DFT results

According to PBEsol ΔSCF on r2SCAN+rVV10 geometries, a C atom (bonded to H and 2 C, and to W of the surface; C-C 1.48 to 1.49 Å, C-surface W 2.22 Å) of intact adsorbed Mo(C6H6)2 on clean (110) surface of tungsten (coverage 0.88 × 10¹⁴ cm⁻²) (remark: its lab check passed, but had no case like this; partly dissociated, with a bond stretched by over 18%) has a C 1s core-level binding energy (CLBE, Fermi-level reference, aligned to one measured peak) of 283.78 eV.
At the LAK with a full core hole on r2SCAN geometries level, an O atom (neighbours Ga at 1.91 Å (which has 4 O), Zn at 2.02 Å (4 O), Zn at 2.05 Å (4 O), In at 2.15 Å (5 O)) in non-crystalline In–Ga–Zn oxide with [In]:[Ga]:[Zn] = 2:2:1 (quenched sample no. 8, free of defects, convolved with a 1 eV broadening function, energies calibrated on the observed peak of ZnO) (remark: not checked against measurements; a learned potential made the glass) shows an O K-edge XANES peak height (absolute cross section, peak 1 of 4) of 1.12 Mb, an oxygen K-edge photoabsorption cross section at peak 2 of 4 of 0.77 Mb, an O K-edge absorption cross section at the 3rd of 4 peaks of 0.59 Mb and an O K-edge absorption cross section at the 4th of 4 peaks of 0.39 Mb.